First-principles data

When RuIr2B2 (space group R3m) is calculated with r2SCAN, the cell volume per atom is 11.2 Å³ per atom. We ran HSE06 on AcSn2Br7 (space group Pm) and found that its computed E_gap is 2.91 eV. When NbTeBr3 (space group P2/c) is calculated with r2SCAN+rVV10, the crystallographic density D_x is 5.13 g/cc, the formation energy with respect to competing phases is -6 meV per atom and the cohesive energy per atom is 3.65 eV/atom. When Rb2AgF4 (space group I4/mmm) is calculated with HSE06, the computed E_gap is 0.13 eV. When RbCuCoF6 (space group Cc) is calculated with r2SCAN, the current spin polarization along the optimal direction is 0.0 %, the largest altermagnetic band splitting is 0.00 eV and the average altermagnetic spin splitting is 0.000 eV. We ran r2SCAN+rVV10 on PbThCl8 (space group Cm) and found that its formation energy from the elements is -1.65 eV/atom. When SrZnSbH (space group P3m1) is calculated with HSE06, the formation energy from the elements is -0.71 eV/atom. We ran PBE linear response, Monte Carlo on ThMnCuGe2 (space group P42/mmc) (transition: Curie) and found that its Curie temperature from linear-response exchange parameters is 551 K. We ran r2SCAN+rVV10 on Cr3SeBr7 (space group P3m1) and found that its cell volume per atom is 25.3 Å³ per atom. We ran r2SCAN on MnMo2N3 (space group P63/mmc) and found that its B_0 is 275 GPa. We ran r2SCAN on LiCo2AsP (space group P4/mmm) (remark: the magnetic order is undecided) and found that its net magnetization is 0.05 μB/atom. When KLi2NbO4 (space group Ama2) is calculated with PBEsol, quasi-harmonic to first order, the mean linear thermal expansivity at 300 K calculated with the PBEsol functional is 24.8 10⁻⁶/K and the PBEsol Grüneisen parameter γ at 300 K is 1.30.